First-principles data

SnGe12Si3 [Pm, No. 6], Al incorporated on the Ge sublattice (Al_Ge) (site 9 of 12), 1 of 24 replaced by r2SCAN+rVV10 (remark: doubtful: it includes the strain energy of another functional's geometry) → substitution energy 0.4 eV
Ta2W2MoN5 [P-6m2], Zr substituting for Ta, 1 in 8 by PBEsol (remark: doubtful: the cells may differ in a second way, such as a distortion that only some of them made, so their differences needn't come from the stated change) → substitution energy -0.9 eV
cubic titanium carbide, Re incorporated on the Ti sublattice (Re_Ti), 1 of 16 replaced by LDA (remark: doubtful: it includes the strain energy of another functional's geometry) → substitution energy 1.8 eV
stannite SnZnAg2Te4, Cd incorporated on the Zn sublattice (Cd_Zn), 1 of 4 replaced by vdW-DF3-opt2 (remark: doubtful: it includes the strain energy of another functional's geometry) → substitution energy 0.0 eV
AlFe2Ge [Fm-3m, No. 225], Si incorporated on the Ge sublattice (Si_Ge), 1 of 8 replaced by r2SCAN+rVV10 → substitution energy -1.1 eV
Al5Cr2Hf [C2/m, No. 12], Ti incorporated on the Hf sublattice (Ti_Hf), 1 of 4 replaced by r²SCAN (remark: doubtful: the cells may be in different spin or electronic states, so their differences needn't come from the stated change) → substitution energy -4.0 eV
AuPdSrSi2 [I-4m2, No. 119], Ga incorporated on the Si sublattice (Ga_Si), 1 of 10 replaced by r²SCAN → substitution energy -0.1 eV
Ge6Si5C3 [Cm, No. 8], P incorporated on the C sublattice (P_C) (next to 4 Ge), 1 of 6 replaced by BEEF-vdW (remark: doubtful: it includes the strain energy of another functional's geometry) → substitution energy -1.3 eV
SnSi10C [Pm, No. 6], Ga incorporated on the Si sublattice (Ga_Si) (site 10 of 10), 1 of 40 replaced by r²SCAN → substitution energy 0.5 eV
Co12Mo2WTi [P-6m2, No. 187], Pb incorporated on the Mo sublattice (Pb_Mo), 1 of 6 replaced by PET-MAD-S 1.6 (machine-learned potential) → substitution energy 2.4 eV
SnGa4Sb2Se [I-42m, No. 121], Te incorporated on the Sb sublattice (Te_Sb), 1 of 8 replaced by r2SCAN+SOC (remark: doubtful: it includes the strain energy of another functional's geometry) → substitution energy 0.2 eV
Ga4Pd3IrCa2 [C222, No. 21], Al incorporated on the Ga sublattice (Al_Ga) (site 1 of 3), 1 of 12 replaced by r²SCAN → substitution energy -0.2 eV